DFT results

PbI2 monolayer supported on Ti(10-11)
functional: r²SCAN+rVV10 with HSE06 band edges
remark: the sheet didn't stay whole; this method failed a lab check: a barrier's change between two contacts, against spectra
electron injection barrier: 1.444 eV

Bi2Te3 monolayer supported on IrTe2
functional: r²SCAN+rVV10 with HSE06 band edges
remark: this method failed a lab check: a barrier's change between two contacts, against spectra
electron injection barrier: -0.403 eV
hole injection barrier: 0.84 eV

Al(111) on LiAlO2(100) (γ-LiAlO2 structure)
functional: r²SCAN+rVV10 with HSE06 band edges
electron injection barrier: 2.28 eV

Ag(111)/LaInO3(010)
functional: r²SCAN+rVV10 with HSE06 band edges
electron injection barrier: 2.56 eV